Computed values

When NaLaVO4 (No. 129) is calculated with PBEsol+SOC (remark: not the ground state), the density of states within about 0.4 eV of the Fermi level is 0.426 states/eV per atom, the largest spin moment on one atom is 0.750 μB and the largest orbital moment on one atom, in size is 0.043 μB.
We ran DFT-PBEsol on BaAg2Sb4 (No. 70) and found that its lowest optical phonon at the zone centre (negative if imaginary) is -30.94 cm⁻¹.
When Cu2HfSe3 (P21/m) is calculated with DFT-PBEsol (remark: without LO-TO splitting), the top optical phonon is 259 cm⁻¹.
We ran DFT-PBEsol on Mg2PbGeP2As2 (No. 5) (remark: doubtful) and found that its mean electronic relative permittivity is 13.25 and its long-wavelength refractive index (mean over directions) is 3.640.
When rutile RuO2 is calculated with DFT-PBEsol (remark: without LO-TO splitting), the top optical phonon is 715 cm⁻¹. As measured, it has a highest zone-centre phonon of 716 cm⁻¹ (rutile, single crystal, B2g, highest of Raman-active modes only, Raman scattering).
When In3Ga3SbAs5 (No. 25) is calculated with DFT-HSE06, the energy of formation is -0.35 eV per atom.
We ran DFT-HSE06 on Ta3C2S (No. 194) (using the Ta3B2S cell parameters) and found that its computed band gap is 0.00 eV.
We ran r²SCAN+D3(BJ)-ATM on BaCdBO3F (P-6) (remark: without LO-TO splitting) and found that its top optical phonon is 1245 cm⁻¹.
When kesterite-type Cu2ZnSiTe4 is calculated with DFT-r2SCAN, the density is 5.708 g/cm³, the mean distance to the nearest neighbour is 2.570 Å, the lattice constant a is 5.986 Å, the lattice constant c is 11.87 Å and the mean distance from the Cu site to its 4 nearest neighbours is 2.572 Å. Experiment gives Cu2ZnSiTe4 (stannite, I-42m) a density of 5.77 g/cm³ (300 K, X-ray).
When Hf6NiGe2 (No. 189) (-1% uniaxial deformation along [0001]) is calculated with r²SCAN+SOC, the computed band gap is 0.00 eV.
We ran DFT-PBEsol on Cs2Ag2HfSeS3 (No. 1) (remark: doubtful) and found that its hole mass (harmonic mean over directions) is 0.859 m_e.
We ran SevenNet-0 (machine-learned potential) on stannite Cu2HgGeTe4 (No. 121) and found that its elastic constant C44 is 15.16 GPa, its Poisson's ratio (Hill average) is 0.394, its longitudinal speed of sound in a polycrystal is 3.218 km/s, its transverse speed of sound in a polycrystal is 1.346 km/s and its elastic Debye temperature is 146.6 K.
When Zn3S2Se (No. 119) (biaxially strained by -1% in the (100) plane) is calculated with DFT-PBEsol, the computed band gap is 1.71 eV.
When RbLiHgSe2 (No. 119) is calculated with DFT (LDA), the computed band gap is 0.56 eV.
We ran DFT-PBEsol on Cs2CaCd2S4 (No. 12) (-1.2% uniaxial deformation along [100]) and found that its static permittivity is 11.2.
We ran DFT-HSE06 on BaMg2Ag2 (I4/mmm) and found that its volume is 27.4 Å³ per atom.
We ran DFT-r2SCAN on CsRb2KS2 (No. 115) and found that its volume is 39.4 Å³ per atom.
When Mo4ZnGaC2 (No. 187) is calculated with PET-MAD-S 1.6 (machine-learned potential), the shear modulus (Hill average) is 84.19 GPa, the Young's modulus (Hill average) is 216.2 GPa, the elastic constant C11 is 266.2 GPa, the elastic constant C12 is 102.8 GPa, the elastic constant C13 is 130.8 GPa and the elastic constant C33 is 240.9 GPa.
When Sr4Te3 (R-3m) is calculated with PET-OMat-S+D3(BJ) (machine-learned potential), the bulk modulus is 24 GPa.
We ran DD-RSH-CAM on Cs2SrCaBr6 (No. 225) and found that its computed smallest direct gap is 7.115 eV.
When Al2PAs (No. 160) (biaxially strained by +2.25% in the (0001) plane) is calculated with DFT-r2SCAN, the volume is 22.4 Å³ per atom.
When Ti2MoNi (Fm-3m) is calculated with DFT-r2SCAN, the volume is 14.4 Å³ per atom.
When CdB (R-3m) is calculated with rev-vdW-DF2 (remark: doubtful: it relaxed to a cell whose proportions differ from the given one's by over 8%), the density of states within about 0.2 eV of the Fermi level is 0.313 states/eV per atom and the mean Fermi velocity is 10.58 10⁵ m/s.
We ran DFT-PBEsol on HfSn2SiO8 (No. 119) and found that its long-wavelength refractive index (mean over directions) is 2.121.
When K2Pd3Te4 (No. 69) is calculated with r²SCAN+rVV10+SOC (remark: doubtful: the gap is so narrow that the bands may be inverted), the mean electron mass is 0.39 electron masses.
When Hf2N2S (No. 71) (-2.4% uniaxial deformation along [010]) is calculated with DFT (LDA), the energy relative to the unstrained cell is 7.366 meV/atom and the uniaxial stress, positive in tension is -6.042 GPa.
We ran DFT-HSE06 on Sn7Si (P-43m) (remark: doubtful: it includes the strain energy of another functional's geometry) and found that its energy of formation is 0.06 eV per atom.
When NaLiS (No. 216) is calculated with DFT-PBEsol, the lowest optical phonon at the zone centre (negative if imaginary) is 242.4 cm⁻¹, the mean electronic relative permittivity is 3.695, the long-wavelength refractive index (mean over directions) is 1.922 and the birefringence (extraordinary less ordinary index) is 0.000.
When La2IrCuC (No. 123) is calculated with DFT-HSE06, the energy of formation is -0.47 eV per atom.
When Co2GeS4 (No. 121) is calculated with PET-OMat-S (machine-learned potential) (remark: doubtful: it relaxed to a cell whose proportions differ from the given one's by over 8%; without LO-TO splitting), the top optical phonon is 367 cm⁻¹.
When CoNiW2P4 (P-3m1) is calculated with SevenNet-0 (machine-learned potential), the volume is 13.5 Å³ per atom.
We ran r²SCANh on AcScTeO6 (No. 149) (+1% uniaxial deformation along [0001]) and found that its computed smallest direct gap is 4.648 eV, its energy relative to the unstrained cell is 0.537 meV/atom and its uniaxial stress, positive in tension is 1.181 GPa.